Computed values

interstitial O near the interface of Al2O3 on cation-terminated In0.5Ga0.5As(001) (9.0 Å into the In0.5Ga0.5As from interface 2, the lower cation-terminated (001) face of In0.5Ga0.5As against Al2O3, bonded to 1 As + 1 Ga at charge 0, bonded to 2 Ga + 2 In at charge -2) was studied in r²SCAN (remark: one site in one model; one charge is only metastable; its depth differs with its charge; the same calculation in HSE06 missed its lab check), where its thermodynamic charge-state transition energy (0/-2) from the valence band top of In0.5Ga0.5As equals 0.80 eV.